First-principles data

When interstitial Si in wurtzite GaN [P63mc] (charge +2) is calculated with r2SCAN (remark: its structure depends on the supercell's size), the smallest eigenvalue of the on-site force-constant matrix of Si is 20.4 eV/Å², the intermediate principal on-site spring constant k_mid of silicon is 26.6 eV/Å² and the on-site force constant of Si along the stiffest direction is 33.1 eV/Å².